First-principles data

Calculations on MoReSn<sub>2</sub>S<sub>8</sub> (Pmm2) (uniaxial strain ∥ [001]: -0.5%) with DFT-PBE yield a density of electronic states g(E) within roughly 0.4 eV on either side of the Fermi level of 0.322 states/eV per atom.
Calculations on Mg<sub>2</sub>Cd<sub>2</sub>ZnHgTe<sub>6</sub> (C2) with DFT-r2SCAN yield a unit-cell parameter a of 6.458 angstrom, a b lattice parameter of 19.32 angstrom, a c-axis length of 6.461 angstrom, a calculated density of 5.376 g/cc, an average distance from each atom to its closest neighbor of 2.750 angstrom and a lattice angle β of the conventional cell of 90.06 deg.
With DFT-PBEsol, we obtain for FePt<sub>3</sub> (P4/mmm) ((001)-plane biaxial strain: +2.25%) a density of electronic states g(E) within roughly 0.4 eV on either side of the Fermi level of 0.929 states/eV per atom, a maximum site-projected spin moment of 3.218 μ_B, a strain energy of 11.72 meV/atom and a ⟨σ<sub>∥</sub>⟩ (tension positive) of 5.546 GPa. Experiment gives unstrained FePt3 (Pm-3m) an ordered moment of 3.3 μB (for Fe).
With PET-OMat-S (machine-learned potential), we obtain for RbZn<sub>2</sub>Al<sub>2</sub> (I4/mmm) (remark: doubtful: it relaxed to a cell whose proportions differ from the given one's by over 8%) a min. optical phonon freq. at Γ (imag. as negative) of 37.51 cm-1.